180°-twisted (antiparallel) ZrSe2 bilayer whose stacking slides from AbC AcB to AbC BaC, at -2% biaxial strain, sites lettered from the bottom, anions in capitals by optB86b-vdW (remark: the same calculation in r2SCAN+rVV10 missed its lab check; rough, as the gap is nearly or fully closed; sensitive to the choice of valence shells) → width of a shear domain wall in the Frenkel–Kontorova model 4.42 nm
an antiparallel bilayer of HfS2 sliding from AbC AcB to AbC BaC stacking, at +4% biaxial strain, sites lettered from the bottom, anions in capitals by optB86b-vdW (remark: the same calculation in r2SCAN+rVV10 missed its lab check; sensitive to the choice of valence shells) → width of a shear domain wall in the Frenkel–Kontorova model 4.54 nm
2L H-MoTe2 (parallel, AbA BcB → AbA CaC sliding), at +4% biaxial strain, sites lettered from the bottom, anions in capitals by rev-vdW-DF2 (remark: the same calculation in r2SCAN+rVV10 missed its lab check; sensitive to the choice of valence shells) → width of a shear domain wall in the Frenkel–Kontorova model 2.68 nm
0°-aligned WS2 bilayer undergoing interlayer slip from AbA-BcB to AbA-CaC stacking, at +4% biaxial strain, sites lettered from the bottom, anions in capitals by optB86b-vdW (remark: the same calculation in r2SCAN+rVV10 missed its lab check; sensitive to the choice of valence shells) → width of a shear domain wall in the Frenkel–Kontorova model 3.72 nm
0°-aligned WSe2 bilayer undergoing interlayer slip from AbA-BcB to AbA-CaC stacking, at -4% biaxial strain, sites lettered from the bottom, anions in capitals by optB86b-vdW (remark: the same calculation in r2SCAN+rVV10 missed its lab check; sensitive to the choice of valence shells) → width of a shear domain wall in the Frenkel–Kontorova model 4.98 nm
bilayer of α-In2Se3-type In2S3 (fourfold side up) on α-In2Se3-type In2S3 (fourfold side down) sliding from AbBcA BaCcB to AbBcA CbAaC stacking, sites lettered from the bottom, anions in capitals by rev-vdW-DF2 (remark: the same calculation in r2SCAN+rVV10 missed its lab check; a layer's own planes slip at some shifts, so it may keep its form only by symmetry; sensitive to the choice of valence shells) → width of a shear domain wall in the Frenkel–Kontorova model 3.40 nm